Formula, Space group, Case, Method, Result
Ge7Si, C2/m, "neutral Si-on-Ge antisite (site 5 of 5), 32-atom cell", GGA-PBEsol, mean radial shift ⟨Δr⟩ of the defect's first neighbours (negative if inward) -0.039 Å; max. displacement of host atoms 0.041 Å
AlGaInN3, P3m1, "point defect Vac(N)× (next to 1 Al and 3 In), 36-atom host supercell", GGA-PBEsol, mean radial shift ⟨Δr⟩ of the defect's first neighbours (negative if inward) -0.066 Å; max. displacement of host atoms 0.210 Å
Li2CdSiGe2, R3m, "neutral Si vacancy, 24-atom cell", GGA-PBE, mean radial shift ⟨Δr⟩ of the defect's first neighbours (negative if inward) -0.514 Å
Mo2W2Se7Te, Pm, "point defect Te(Se)× (site 6 of 7), 24-atom host supercell", PBE+D3(BJ), mean radial shift ⟨Δr⟩ of the defect's first neighbours (negative if inward) 0.043 Å; max. displacement of host atoms 0.045 Å
MoWSeTe3, P3m1, "point defect W(Mo)×, 24-atom host supercell", rev-vdW-DF2, mean radial shift ⟨Δr⟩ of the defect's first neighbours (negative if inward) 0.000 Å; max. displacement of host atoms 0.008 Å
Sc3InN4, Cmmm, "neutral In vacancy, 32-atom cell", GGA-PBEsol, mean radial shift ⟨Δr⟩ of the defect's first neighbours (negative if inward) 0.088 Å; max. displacement of host atoms 0.099 Å
BAlP2, R3m, "point defect Vac(Al)×, 28-atom host supercell", GGA-PBEsol, mean radial shift ⟨Δr⟩ of the defect's first neighbours (negative if inward) -0.324 Å; max. displacement of host atoms 0.453 Å
PtTiSi, I-4m2, "point defect Pt(Ti)×, biaxial ε∥ = -0.8%, (001) plane in the ordered lattice's basis, cell size 24 atoms", GGA-PBE, mean radial shift ⟨Δr⟩ of the defect's first neighbours (negative if inward) 0.060 Å; max. displacement of host atoms 0.066 Å